atomic P on the ferromagnetic Ni(100) surface, 1.8 P/nm², most stable site by BEEF-vdW on rescaled rev-vdW-DF2 geometries (remark: the same calculation in rev-vdW-DF2 missed its lab check on pure metals) -> binding energy of P to the surface with respect to gaseous PH₃ minus 3/2 H₂ (negative when exothermic) -2.20 eV
clean GaAs(111)A-2×2, reaction InCH3(g) → InCH3* (adsorption of a growth species), 1.66 nm² cell by RPBE//r2SCAN+rVV10 (remark: not checked against measurements) -> adsorption energy (negative values indicate binding) -0.32 eV
one H2 molecule on free-standing graphene with a divacancy rebuilt as three pentagons and three heptagons by rev-vdW-DF2 on r2SCAN+rVV10 geometries (remark: r2SCAN+rVV10 missed its lab check on the few such cases measured; the molecule can also react with the sheet) -> physisorption energy E_phys (negative if exothermic) -0.055 eV
atomic Cl on the Ni-terminated δ-Ni2Si(100) surface, in the b < a < c setting, Cl surface density 1.9 atoms/nm², global-minimum site by r2SCAN+rVV10 on rescaled rev-vdW-DF2 geometries (remark: the same calculation in rev-vdW-DF2 missed its lab check on pure metals; the clean slab may be magnetic) -> E_ads(Cl) with μ_Cl = E(HCl, g) − ½ E(H₂, g), negative if exothermic -1.38 eV